compound, symmetry, case, theory, result
CaGeO3 perovskite, "Pnma, no. 62", -0.75% biaxial strain in the (100) plane, r²SCAN, distance from calcium to the furthest atom in its first coordination sphere 2.583 Å; strain perpendicular to the (100) plane 0.538 %
Zn5MgTe6, "P3m1, no. 156", -, GGA-PBEsol, volume 28.8 Å³ per atom
GdBa2SbO6, "Fm-3m, no. 225", -, MACE-MPA-0 (machine-learned potential), volume 15.8 Å³ per atom
BF2, "P2_1/c, no. 14", at 1 GPa, PBE0, computed minimum vertical band gap 7.587 eV
ZrNbW2N4, Pmm2, -, r²SCAN, volume 10.6 Å³ per atom
GaAuSe2, "P4_2/m, no. 84", -1% biaxial strain in the (110) plane, LDA, strain energy per atom 0.970 meV atom⁻¹; ⟨σ∥⟩ (tension positive) -0.507 GPa
ZnSbAs2, Cm, -, PBEsol+SOC, DOS within ~0.2 eV of EF 0.373 states/eV per atom
LaH2Br, "R-3m, no. 166", at 1.5 GPa, rVV10, computed minimum vertical band gap 2.872 eV